Calculated properties

When the vacancy–Y complex (V_{O}–Y_{Hf}) in ordered Hf0.5Zr0.5O2 in Pc (polar orthorhombic, layer-by-layer Hf/Zr ordering on (001), defect charge -1, O site (nearest neighbors: 2 Hf at 2.12–2.24 Å, 2 Zr at 2.15–2.26 Å)) is calculated with DFT-r2SCAN (remark: such values missed their lab check, which had only other elements), the initial-state chemical shift of the zirconium 3d binding energy for one atom 2.7 Å from the centre of the defect, referenced to the perfect lattice is -0.73 eV, the initial-state chemical shift of the zirconium 3d binding energy for one atom 3.0 Å from the centre of the defect, referenced to the perfect lattice is -0.51 eV and the initial-state chemical shift of the zirconium 3d binding energy for one atom 3.6 Å from the centre of the defect, referenced to the perfect lattice is -0.22 eV.
We ran DFT-r2SCAN on a Cl-on-O substitution in m-ZrO2 (net charge +3, at the O lattice position having 3 Zr atoms 2.05 to 2.16 Å away) (remark: such values missed their lab check, which had only other elements; metastable, as the same atoms form a lower defect) and found that its initial-state chemical shift of the zirconium 3d binding energy for one atom 2.3 Å from the centre of the defect, referenced to the perfect lattice is 0.76 eV, its initial-state chemical shift of the zirconium 3d binding energy for one atom 2.5 Å from the centre of the defect, referenced to the perfect lattice is 0.70 eV, its initial-state chemical shift of the zirconium 3d binding energy for one atom 2.8 Å from the centre of the defect, referenced to the perfect lattice is 0.66 eV and its initial-state chemical shift of the zirconium 3d binding energy for one atom 3.2 Å from the centre of the defect, referenced to the perfect lattice is 0.70 eV.